First-principles data

[GGA-PBEsol] GeSi7 in Cm, +1.2% biaxial strain in the (001) plane: largest Ge–ligand distance in the first coordination shell = 2.425 Å, out-of-plane strain ε⊥ for the (001) orientation = -0.771 %
[optB88-vdW] Hg2STe in R3m: electronic DOS in a window of about ±0.2 eV centered on the Fermi energy = 0.089 states/eV per atom